rev-vdW-DF2 run on MnGeSSe [Pmn21] finished: formation energy from the elements = -0.32 eV atom⁻¹
HSE06 run on K₂IrMoO₆ [P4/mmm, No. 123] finished: computed band-gap energy = 0.00 eV
rigid-ion Morse (force field) run on cubic BTO, under uniaxial strain of +0.5% in the [110] direction finished: lowest optical-branch frequency at the BZ center (negative for an imaginary mode) = 189.6 cm^-1
LDA run on Pb₂BiTaO₆ [Amm2, No. 38], +2.25% [001]/[100] shear strain finished: orientationally averaged effective hole mass (harmonic average) = 0.591 m₀, elastic strain energy = -0.271 meV per atom, shearing stress (τ) = -0.198 GPa
PET-OMat-S (machine-learned potential) run on ZrAg₃B₂ [P6/mmm, No. 191] (remark: without LO-TO splitting) finished: highest optical phonon frequency at Γ = 508 cm^-1
PBE+D3(BJ) run on WVS2Se2 [P3m1], on the lattice of WMoS2Se2 finished: total magnetic moment per atom = 0.13 μ_B/atom
TPSS run on ordered Si₀.₅Ge₀.₁₂₅Sn₀.₃₇₅ [P2, No. 3], under uniaxial strain of +3% in the [010] direction finished: electronic density of states near the Fermi level (within about 0.2 eV) = 0.038 states/eV per atom
PBE run on Ta₄VN₅ [P-6m2, No. 187], -1.6% (0001) biaxial strain finished: electronic density of states near the Fermi level (within about 0.2 eV) = 0.054 states/eV per atom